compound & symmetry & case & method & remark & result \\
\hline
AlInN2 & R-3m & - & PBEsol & - & electron band mass 0.17 m_0 \\
orthorhombic TiSi & Cmmm & (100) biaxial strain, ε = -2.4% & PBEsol & doubtful & energy difference ΔE with respect to the unstrained lattice 8.812 meV/atom \\
L10 NiCu & - & +4.5% biaxial (100) strain at constant perpendicular cell length & LDA & - & lowest zone-center optical phonon frequency (negative if imaginary) 162.7 cm-1 \\
hexagonal LaPt$_5$ & P6/mmm & - & WC & doubtful & electronic density of states near the Fermi level (within about 0.2 eV) 0.724 states/eV per atom \\